DFT results

Q: What does r²SCAN give for MnGaGe (P4/nmm)?
A: The width of the photon-energy range with indefinite permittivity is 0.00 eV, the metric chroma (C*) is 2, the lightness L* is 77, the a* value is 0.00, the b* (yellowness/blueness) is -2 and the lowest of the three principal plasma energies is 4.55 eV.

Q: What does r²SCAN give for MgAlCrS₄ (Pnma)?
A: The V/N is 19.2 Å³/atom.